{"compound": "hydroxylated monoclinic HfO2(001), with 7.6 bridging OH per nm², then modified (OH replaced by Br: 0.9 per nm²)", "system": "recoil ejection of Br from the surface, PKA: outermost Br with 1 Br–Hf bond to the surface, direction: outward normal, cell: 1.06 nm², temperature: 0 K", "method": "r2SCAN meta-GGA", "remark": "not checked against measurements", "rigid dissociation energy for loss of neutral Br (no atoms relaxed) [eV]": 5.20}
{"compound": "H-modified Al(111) (3.6 H nm⁻² added to the bare surface)", "system": "recoil ejection of AlH from the surface, entire AlH fragment knocked perpendicularly away from the surface, initially held by 6 Al–Al bonds with its Al atom 1.61 Å lower than the highest atom, lateral cell area 0.83 nm², 0 K", "method": "RPBE on r2SCAN geometries", "remark": "the same calculation in r2SCAN missed its lab check on differences between elements' cohesive energies", "single-point removal energy of neutral AlH with no geometry optimization [eV]": 2.60}
{"compound": "initially clean a-InGaZnO4 carrying 6.0 HBr per square nanometre", "system": "recoil ejection of Br from the surface, PKA: outermost Br with 1 Br–Zn bond to the surface, direction: outward normal, cell: 1.16 nm², temperature: 0 K", "method": "PBEsol on r2SCAN geometries", "remark": "not checked against measurements; a learned potential made the glass", "rigid dissociation energy for loss of neutral Br (no atoms relaxed) [eV]": 3.91}
{"compound": "(2×1) Si(100) dimer surface with NH2–dimer–H units, NH2 consistently on the same side of the row", "system": "recoil ejection of H from the surface, H knocked outward at 0° to the surface normal, starting 0.89 Å below the highest atom, 1 H-Si bond to the substrate, 1.18 nm² supercell at 0 K", "method": "r2SCAN+rVV10 on r2SCAN geometries", "remark": "the same calculation in r2SCAN missed its lab check on differences between elements' cohesive energies", "rigid dissociation energy for loss of neutral H (no atoms relaxed) [eV]": 3.50}
{"compound": "H-terminated Si0.5Ge0.5(100)-(2×1) (one H per dimer atom) after addition of 1.6 HF per nm²", "system": "recoil ejection of H from the surface, PKA: outermost H with 1 H–Ge bond to the surface, direction: outward normal, cell: 1.22 nm², temperature: 0 K", "method": "r2SCAN meta-GGA", "remark": "not checked against measurements", "rigid dissociation energy for loss of neutral H (no atoms relaxed) [eV]": 3.17}
{"compound": "fluorinated α-Al2O3(0001), with 15.3 bridging F per nm²", "system": "recoil ejection of F from the surface, kick 50° from the outward normal at a random open azimuth to the F atom, which has 2 F-Al bonds to the surface and is outermost, 1.37 nm² cell at 0 K", "method": "r2SCAN+rVV10 on r2SCAN geometries", "remark": "not checked against measurements", "rigid dissociation energy for loss of neutral F (no atoms relaxed) [eV]": 7.93}
{"compound": "Ge(100)-(2×1):H with one H per dimer Ge atom", "system": "recoil ejection of GeH from the surface, kick 25° from the outward normal at a random open azimuth to the whole GeH group, which has 3 Ge-Ge bonds to the surface and whose Ge lies 1.45 Å below the highest atom, 1.28 nm² cell at 0 K", "method": "r2SCAN+rVV10 on r2SCAN geometries", "remark": "the same calculation in r2SCAN missed its lab check on differences between elements' cohesive energies", "single-point removal energy of neutral GeH with no geometry optimization [eV]": 6.01}
{"compound": "amorphous SiO2 bearing free OH, reconstructed and then loaded with 0.7 HF per square nanometre", "system": "recoil ejection of SiF(OH) from the surface, whole SiF(OH) group kicked along the outward surface normal, 2 Si–O bonds to the surface, group's Si atom 1.39 Å below the topmost atom, 1.45 nm² cell, 0 K", "method": "RPBE on r2SCAN geometries", "remark": "not checked against measurements; a learned potential made the glass", "single-point removal energy of neutral SiF(OH) with no geometry optimization [eV]": 9.84}